Within DFT-r2SCAN, tetragonal Fe4Pd4Co5 (I4/m) is found to have a net magnetic moment μ of 1.70 μB/atom.